Simulation summary

| Formula | Functional | Remark | Effective work function [eV] |
|---|---|---|---|
| crystalline Nb3W deposited on a-ZrO2, with 7 interfacial O atoms per nm² | r2SCAN | a learned potential made the glass; this method failed its lab check | 3.963 |
| crystalline HfTl deposited on a-Al2O3, with 2 interfacial O atoms per nm² | r2SCAN | a learned potential made the glass; this method failed its lab check | 3.868 |
| crystalline TaC on amorphous HfSiO4 | r2SCAN | a learned potential made the glass; this method failed its lab check | 4.278 |
| IrZr deposited on a-ZrO2 | r2SCAN | a learned potential made the glass; this method failed a lab check: effective work function on HfO₂ | 3.856 |